Calculated properties

Gd2CuPo2O14S2 (space group P-1)
functional: r²SCAN+U
magnetic moment: 0.00 μ_B/atom

LiPtH2F8 (space group P-1)
functional: r²SCAN+rVV10
H–F nearest-neighbor distance: 0.95 angstrom
Pt–F nearest-neighbor distance: 1.87 angstrom
Li–F nearest-neighbor distance: 1.93 angstrom

Pd2Pt8Ga (space group C2/m)
functional: r2SCAN meta-GGA
Pt–Ga nearest-neighbor distance: 2.67 angstrom
nearest-neighbour Pt–Pt distance: 2.72 angstrom
Pd–Pt nearest-neighbor distance: 2.74 angstrom

CAs2O5 (space group P1)
functional: r²SCAN+rVV10
elastic stiffness constant C11: 41.9 GPa
elastic stiffness constant C12: 27.1 GPa
elastic stiffness constant C13: 25.0 GPa
elastic stiffness constant C22: 83.6 GPa
elastic stiffness constant C23: 22.7 GPa
elastic stiffness constant C33: 62.2 GPa

strontium praseodymium scandium oxide SrPr2Sc2O7 (space group I4/mmm)
functional: r2SCAN meta-GGA
valence-band separation E_v1 − E_v2: 0.00 eV

Sc-Zr-Rh compound ScZr6Rh2 (space group C2/m)
functional: r2SCAN meta-GGA
intraband plasma frequency: 3.19 eV
square root of the mean-square Fermi velocity: 2.96 ×10⁵ m/s
figure of merit ρ_0λ: 15.6 ×10⁻¹⁶ Ω m²
smallest principal plasma frequency: 2.45 eV
largest principal value of ω_p: 4.15 eV
product of bulk resistivity and mean free path (ρ_0λ) along the optimal axis: 9.57 ×10⁻¹⁶ Ω m²

niobium ruthenium germanide Nb3Ru4Ge (space group R-3m)
functional: r2SCAN meta-GGA
Ru–Ge nearest-neighbor distance: 2.59 angstrom
Nb–Ru nearest-neighbor distance: 2.63 angstrom

Sr-Cu-Ga compound Sr2Cu3Ga5 (space group Ibam)
functional: r2SCAN meta-GGA
average Bader volume of Sr: 18.4 Å3
average Bader volume of Cu: 18.1 Å3
average Bader volume of Ga: 20.0 Å3

Ba-Sr-La-Ir compound BaSr2LaIr (space group P4/mmm)
functional: r2SCAN meta-GGA
theoretical band gap: 0.00 eV

La2HfVN5 (space group Cmc21)
functional: r²SCAN + SOC
r2SCAN+SOC band gap: 1.25 eV

copper nickel sulfide CuNiS4 (space group C2/c)
functional: HSE06 hybrid DFT
theoretical smallest direct gap: 0.52 eV

Mg3MnN4 (space group Pmn21)
functional: r2SCAN meta-GGA
K_0: 134 GPa

InBO3 (space group Pnma)
functional: r2SCAN meta-GGA
m_e* (DOS): 0.44 m₀
conduction-band effective DOS at 300 K: 7.4e+18 cm^-3
E_CB2 − E_CB1: 2.36 eV
hole effective mass m_p*: 5.3 m₀
DOS effective mass m*_DOS (holes): 9.9 m₀
hole effective density of states (Nv) at 300 K: 7.8e+20 cm^-3

C13H10CdCl2N6 (space group P-1)
functional: r²SCAN+rVV10
number of electrons in occupied 4d states per Cd atom: 10
Cd 4d-band center vs. VBM (occupied states): -6.05 eV
number of electrons in occupied 2p states per C atom: 2.6
C 2p-band center vs. VBM (occupied states): -4.73 eV
number of electrons in occupied 2p states per N atom: 3.7
N 2p-band center vs. VBM (occupied states): -3.80 eV

Sc-Cu-Zn compound Sc2CuZn2 (space group C2/m)
functional: r2SCAN meta-GGA
partial DOS of Sc 3d states at E_F per eV and Sc atom: 1.18
partial DOS of Cu 3d states at E_F per eV and Cu atom: 0.084
partial DOS of Zn 3d states at E_F per eV and Zn atom: 0.013

Hf2SbSe2 (space group R-3m)
functional: r²SCAN+rVV10
V/N: 24.9 Å3/atom

Ti5MoRh4 (space group P4/mmm)
functional: r2SCAN meta-GGA
formation energy from the elements: -0.70 eV per atom

gadolinium silver iron oxide GdAg2FeO4 (space group P-3m1)
functional: r²SCAN+U shifted to the HSE06 gap
n_∞: 2.32
electronic contribution to the dielectric constant: 5.40
index of refraction at 589 nm: 2.51
birefringence Δn at long wavelengths: 0.135
birefringence (λ = 589 nm): 0.226
E_onset (direct absorption, α = 1/μm): 2.43 eV

strontium yttrium sulfide SrY2S4 (space group Pnma)
functional: r2SCAN meta-GGA
elastic stiffness constant C11: 89.6 GPa
elastic stiffness constant C12: 35.9 GPa
elastic stiffness constant C13: 38.3 GPa
elastic stiffness constant C22: 131 GPa
elastic stiffness constant C23: 44.9 GPa
elastic stiffness constant C33: 122 GPa

Mg-Ag-In compound Mg2AgIn (space group Pmm2)
functional: r2SCAN meta-GGA
colour parameter L*: 90
CIELAB a*: 0.00
CIELAB b*: 1
C*: 1

Ba3U2PuO9 (space group Cm)
functional: r²SCAN+U
magnitude of the spin contribution to the plutonium magnetic moment in the presence of SOC: 4.07 Bohr magnetons
total spin mag. moment incl. SO coupling: 7.68 μB per formula unit

ErCuP2 (space group Pnma)
functional: r2SCAN meta-GGA
absorption cross section per unit volume of a small sphere in water from 400 to 700 nm: 10 μm²/μm³
absorption cross section per unit volume of a small sphere in water from 700 to 1350 nm: 4.4 μm²/μm³

BaLiCsP2O7 (space group P2_1/c)
functional: r2SCAN meta-GGA
average Bader volume of Cs: 37.7 Å3
average Bader volume of Li: 3.1 Å3
average Bader volume of Ba: 24.9 Å3
average Bader volume of P: 2.9 Å3
average Bader volume of O: 18.0 Å3

Cu2Li2PoO6 (space group C2/m)
functional: HSE06 hybrid DFT
theoretical smallest direct gap: 2.29 eV
theoretical band gap in the presence of spin-orbit coupling: 2.28 eV